DFT results

V_O near the interface of orthorhombic HfO2 with its (100) face on amorphous SiO2, 4.5 Å into the orthorhombic HfO2 from interface 1, at a site bonded to 3 Hf | r2SCAN (remark: one site in one model; the same calculation in HSE06 missed its lab check) | (+1/0) charge transition level above the VBM of orthorhombic HfO2: 3.47 eV | (0/-2) charge transition level above the VBM of orthorhombic HfO2: 4.51 eV
V_O near the interface of orthorhombic HfO2 with its (100) face on amorphous Al2O3, 1.9 Å into the amorphous Al2O3 from interface 2, at a site bonded to 3 Al | TASK (remark: one site in one model; a metastable level in HSE06; not converged with the cell's size; a lower structure may be missing; the same calculation in HSE06 missed its lab check) | (+2/+1) charge transition level above the VBM of orthorhombic HfO2: 3.80 eV